trigonal PbCdSSe (space group P3m1) | GGA-PBEsol (remark: doubtful) | lattice thermal conductivity along the c axis at 300 K 1.957 W/(m K)
cubic CaPdTe (space group F-43m) | LDA | calculated band gap 0.00 eV